TiNb2C2 (C2/c); PET-MAD-S 1.6 (machine-learned potential); formation enthalpy -0.75 eV/atom